Calculated properties

We ran HSE06 on r2SCAN geometries on a Ga atom (bonded to 5 O at 1.85 to 2.04 Å) in a-InGaZnO4 (cooling rate 3 K/ps) (defect-free, melt-quenched sample 5) (remark: such values missed their lab check; a learned potential made the glass) and found that its quadrupole coupling C_Q of ⁷¹Ga is 11.1 MHz.